With DFT-PBE, we obtain for Sc3AlInN5 (space group P2/m) a directionally averaged hole effective mass (harmonic mean) of 0.597 m0.
Calculations on Cd₂HfGeO₆ (space group No. 146) with DFT-PBE yield a directionally averaged hole effective mass (harmonic mean) of 2.284 m0.
With PBE+D3(BJ), we obtain for beta-PbO a directionally averaged hole effective mass (harmonic mean) of 2.204 m0.
Calculations on Sr₂ScVO₆ (space group No. 87) with LAK (remark: doubtful) yield a directionally averaged hole effective mass (harmonic mean) of 1.765 m0.